Simulation summary

We ran r2SCAN+U on β-FeSO₄ and found that its band-gap shift per unit pressure is -13.8 meV/GPa, its theoretical band gap volume deformation potential is 1.01 eV, its theoretical change in the smallest direct energy gap per unit volumetric strain is 1.01 eV, its d ln M/d ln V is 0.05 and its bulk modulus is 73.1 GPa.
We ran r2SCAN meta-GGA on Ti3RhN [Pm-3m] and found that its mean atomic volume is 13.5 Å^3/atom.